Task: estimate the DFT (PBEsol) result for orthorhombic La6InPb3 (space group Pmm2, orthorhombic).
Answer: volume 32.3 Å³/atom

Q: What does DFT (r2SCAN) give for CsLi2F3 (space group I4/mmm)?
A: The volume is 13.3 Å³/atom.

Q: What does hybrid DFT (HSE06) give for rhombohedral Pb3Zn2S2Se3 (space group R3m, rhombohedral)?
A: The volume is 25.6 Å³/atom.

Task: estimate the MACE-MPA-0 (machine-learned potential) result for monoclinic In5GaTe4 (space group C2/m, monoclinic).
Answer: volume 30.9 Å³/atom

Task: estimate the DFT (r2SCAN) result for CaCo2Si2 (space group I4/mmm) (+2% uniaxial strain along [110]).
Answer: volume 14.9 Å³/atom

Task: estimate the DFT-LDA result for rhombohedral SiAsH (space group R3m, rhombohedral).
Answer: volume 18.0 Å³/atom

Task: estimate the PET-OMAD-S (machine-learned potential) result for cubic MgHfPt2 (space group Fm-3m, cubic).
Answer: volume 16.8 Å³/atom

Task: estimate the DFT (PBEsol) result for tetragonal CuAg2VTe4 (space group P-42m, tetragonal).
Answer: volume 28.4 Å³/atom